orthorhombic NbTaN₂ [Fmmm, #69] by PET-OMAD-S (machine-learned potential) => volume 12 Å³ per atom
orthorhombic NiCaS₂ [Cmcm, #63] by HSE06 => volume 20 Å³ per atom
hexagonal ScFrSe₂ [P6₃/mmc, #194] by PBEsol => static permittivity 16
WTiSi2 [Imm2] by SevenNet-l3i5 (machine-learned potential) => shear modulus (Hill average) 69.65 GPa, Young's modulus (Hill average) 183.9 GPa, Poisson's ratio (Hill average) 0.320, longitudinal speed of sound in a polycrystal 5.691 km/s, transverse speed of sound in a polycrystal 2.926 km/s, elastic Debye temperature 398.3 K